- monoclinic HfO2 in P21/c, Ba on Hf's site next to Ti on Hf's site, charge -3, spin 1/2, about C1 symmetry, nucleus: Hf with 7 O at 2.01 to 2.26 Å, 3.84 Å from the atom with the most spin: PBEsol on HSE06 geometries site spin magnetisation (Voronoi-cell integration) 0.008 electrons
- 4H-SiC, defect pair of vanadium replacing Si and Cl replacing C, 4H polytype, charge -1, spin 3/2, on the hexagonal site of C and the hexagonal site of Si, about Cs symmetry, nucleus: Si with 4 C at 1.84 to 1.91 Å, 2.78 Å from the atom with the most spin: DD-PBE0 on HSE06 geometries site spin magnetisation (Voronoi-cell integration) 0.069 electrons
- ordered Hf₀.₅Zr₀.₅O₂ in Pc, #7, La_Zr-La_Zr, polar orthorhombic phase, Hf and Zr in alternate (001) planes, charge -1, spin 1/2, about C1 symmetry, nucleus: La with 8 O at 2.23 to 2.97 Å, part of the defect, 5.79 Å from the atom with the most spin: r2SCAN on HSE06 geometries (remark: this charge is never the stable one) site spin magnetisation (Voronoi-cell integration) 0.000 electrons
- Si, Liᵢ-Pt_Si, charge 0, spin 1/2, about C1 symmetry, nucleus: Si with 1 Pt at 2.34 Å, 3 Si at 2.37 to 2.38 Å and 1 Li at 2.66 Å, 2.34 Å from the atom with the most spin: DFT-HSE06 (remark: the ground state is unsure) site spin magnetisation (Voronoi-cell integration) 0.006 electrons, site-projected net spin of s character (PAW sphere) -0.003 electrons, PAW-sphere p spin population of the atom -0.007 electrons, integrated d spin density inside the atomic PAW sphere 0.005 electrons
- monoclinic ZrO₂ in P2₁/c, #14, Ti_Zr-Hf_Zr, charge -1, spin 1/2, about C1 symmetry, nucleus: Ti with 7 O at 2.03 to 2.34 Å, part of the defect and with the most spin: DFT-HSE06 site spin magnetisation (Voronoi-cell integration) 0.903 electrons, site-projected net spin of s character (PAW sphere) 0.005 electrons, PAW-sphere p spin population of the atom 0.006 electrons, integrated d spin density inside the atomic PAW sphere 0.870 electrons